Simulation summary

Compound	Symmetry	Method	Remark	net spin moment [Bohr magnetons per atom]
MnNi4Au	P-1, no. 2	HSE03	not the ground state	0.44
PbMn2STe2	Imm2, no. 44	HSE06	not the ground state	1.67